First-principles data

| Compound | Functional | Remark | Carbon-hydrogen distance in the activated complex (bond being broken) [Å] | Transition-state imaginary-mode wavenumber with immobile slab atoms, sign dropped [1/cm] | net Bader charge of the adsorbate at the transition state [e] | ZPE difference between transition state and initial state [eV] |
|---|---|---|---|---|---|---|
| reaction Ru(Cp)* → Ru(cyclo[CCHCHCHCH])* + H* on Ru(10-15) | rev-vdW-DF2 | the barrier may be far too high, as the path may not begin at the reactant's lowest pose | 1.53 | 954 | -0.11 | -0.14 |